First-principles data

With MS-B86bl, we obtain for Pt$_2$Hf$_2$Ca [I4/mmm, #139] an average volume per atom of 22 Å^3/atom.

Calculations on SnGeSiO$_6$ [P312, #149] with PBEsol yield a low-frequency dielectric constant of 13.

Calculations on ordered Mg$_{0.5}$Hg$_{0.5}$O [R$\bar{3}$m, #166] with SG4 yield a compression modulus of 103 GPa.

Calculations on PdMoTiZr [F$\bar{4}$3m, #216] with EAM (force field) yield an average volume per atom of 18 Å^3/atom.

With rev-vdW-DF2, we obtain for D019 InNi$_3$ a magnetization M of 0.1 μ_B/atom.

With OFR2, we obtain for BeGa2Te3Se [P1] a formation energy from the elements of -0.4 eV/atom.

With r2SCAN, we obtain for SnTi$_2$ [P6$_3$/mmc, #194] (pressurized to 4 GPa) a ΔV/V$_0$ of -3.010 %.

With r²SCAN+rVV10, we obtain for Fe$_2$SrF$_6$ [P$\bar{3}$1m, #162] an electronic density of states near the Fermi level (within about 0.2 eV) of 0.824 states/eV per atom, a spin polarization P close to the Fermi level of -100 % and a largest single-site spin moment (m$_{max}$) of 3.611 μB.